a-InGaZnO4 model prepared by cooling at 270 K/ps, O atom (neighbours Zn at 1.90 Å (which has 4 O), Zn at 1.97 Å (4 O), Zn at 2.01 Å (4 O), In at 2.27 Å (6 O)), quenched sample no. 3, free of defects, convolved with a 1 eV broadening function, energies calibrated on the observed peak of ZnO by r²SCAN with half a core hole (remark: not checked against measurements; a learned potential made the glass) => O K-edge absorption cross section at the 1st of 3 peaks 1.01 Mb, σ_peak (O K-edge, 2nd of 3 peaks) 1.11 Mb, O K-edge XANES intensity at the top of peak 3 of 3 (as a cross section) 0.44 Mb
amorphous SiO2 film surface with an areal OH density of 4.1/nm², reaction Ru(tmm)(CO)3 → Ru(tmm)(CO)2* + CO (Ru(tmm)(CO)3 = tricarbonyl(trimethylenemethane)ruthenium) at a full inhibitor layer of acetic acid (bound by AcOH + OH* → C2H3O2* + H2O; 3.4 per nm²), less one molecule per cell,, 1.45 nm² slab cell, gas phase at 10 Pa by transition-state theory on rev-vdW-DF2//r²SCAN+rVV10 (remark: not checked against measurements; one patch of a glass that a learned potential made; the slab has a lower form; with estimated vibrations) => lg(r_net / s⁻¹) per site, competing pathways excluded, T = 150 °C -17.5, lg(r_net / s⁻¹) per site, competing pathways excluded, T = 250 °C -14.5, lg(r_net / s⁻¹) per site, competing pathways excluded, T = 350 °C -12.4
Cl-capped silicon (100)-(2×1) surface, one Cl on each atom of the dimers, reaction aniline → NHPh* + H* (by N-H scission, opening one of the surface's Si-Si bonds), 1.18 nm² supercell by optB88-vdW//r²SCAN+rVV10 (remark: not checked against measurements) => E(adsorbed products) − E(separated reactants), with the surface annealed 0.02 eV
decomposition of surface-bound CHCHCHCHCH to surface-bound CHCHCHCHC and hydrogen adatom on Ru(0001) by rev-vdW-DF2 => stretched C-H bond length in the TS geometry (bond breaking) 1.54 angstrom, magnitude of the imaginary vibrational wavenumber at the saddle point, slab kept rigid 760 cm-1, net QTAIM charge on the adsorbate in the transition state -0.87 e, zero-point energy contribution to the forward activation barrier -0.09 eV